{"compound": "ordered K0.25Na0.75AlGeO4", "space_group": "No. 4", "method": "r2SCAN meta-GGA", "Ge 4p electron count per atom (filled states)": 1.0, "occupied Ge 4p band center relative to the valence band maximum [eV]": -3.62, "O 2p electron count per atom (filled states)": 5.2, "occupied O 2p band center relative to the valence band maximum [eV]": -1.80}
{"compound": "Zr2N2Te", "space_group": "No. 71", "method": "r²SCAN + SOC", "spin-orbit-induced spin splitting in the valence band [meV]": 0.00, "α (VB spin splitting) [eV Å]": 0.00, "conduction band spin-splitting energy [meV]": 0.00, "spin-splitting coefficient αCB [eV Å]": 0.00}
{"compound": "ordered LiBaSb0.5P0.5", "space_group": "No. 187", "method": "r²SCAN+rVV10", "splitting of the top two valence bands [eV]": 0.00}
{"compound": "Sn2Pt3Ni3", "space_group": "No. 47", "method": "r2SCAN meta-GGA", "resistivity × MFP, worst axis [×10⁻¹⁶ Ω m²]": 57.6}
{"compound": "Al3Ta2Ti4C3", "space_group": "No. 15", "method": "r2SCAN meta-GGA", "elastic stiffness constant C46 [GPa]": 0.3}
{"compound": "Cu3Au-type Cu3Pd", "method": "r2SCAN meta-GGA", "R at λ = 450 nm [%]": 54, "R at λ = 550 nm [%]": 63, "R at λ = 633 nm [%]": 67, "R at λ = 650 nm [%]": 67}
{"compound": "SnCdLi2", "space_group": "No. 225", "method": "r2SCAN meta-GGA", "ωp [eV]": 6.61, "root-mean-square Fermi velocity [×10⁵ m/s]": 10.4, "ρ0 × λ [×10⁻¹⁶ Ω m²]": 12.1}
{"compound": "CrZrB2", "space_group": "No. 38", "method": "r2SCAN meta-GGA", "mean Bader charge on zirconium atoms [e]": 1.51, "mean Bader charge on chromium atoms [e]": 0.49, "mean Bader charge on boron atoms [e]": -1.00}
{"compound": "ordered LaTe0.75S0.25", "space_group": "No. 166", "method": "r²SCAN+rVV10", "cell volume per atom [Å^3/atom]": 31.5}
{"compound": "Bi2AlY6", "space_group": "No. 189", "method": "r²SCAN+rVV10", "Y–Al nearest-neighbor distance [angstrom]": 2.99, "Y–Bi nearest-neighbor distance [angstrom]": 3.18}
{"compound": "CuLiF3", "space_group": "No. 9", "method": "r2SCAN meta-GGA", "cell volume per atom [Å^3/atom]": 10.4}
{"compound": "Co2Zr2Mg", "space_group": "No. 127", "method": "r2SCAN meta-GGA", "principal component of the electric field gradient at the magnesium site [×10²¹ V/m²]": 2.03, "η of the EFG at Mg": 0.00, "magnitude of CQ(Mg) [MHz]": 9.78, "maximum magnesium nuclear quadrupole resonance (NQR) frequency [MHz]": 2.93, "principal component of the electric field gradient at the zirconium site [×10²¹ V/m²]": 5.17, "η of the EFG at Zr": 0.34}